DFT results

crystal; space group; theory; result
IrOF2; No. 29; r²SCAN+rVV10; magnetic moment per atom 0.21 μB/atom
LiAuC2; No. 187; r²SCAN shifted to the HSE06 gap; "ordinary index no at 589 nm (E ⊥ c) 2.22; RI at 589 nm (along c) 3.00"
Ca2Pt4Zn5; No. 69; DFT (r2SCAN); volume 18.4 Å³ per atom
C38H30Cl2O2P2Ru; P-1; r²SCAN with spin–orbit coupling; "spin splitting of the valence band 0.00 meV; valence-band linear Rashba/Dresselhaus spin-splitting coefficient 0.00 eV Å; SOC-induced conduction-band spin splitting 0.00 meV; conduction-band spin-splitting constant α 0.00 eV Å"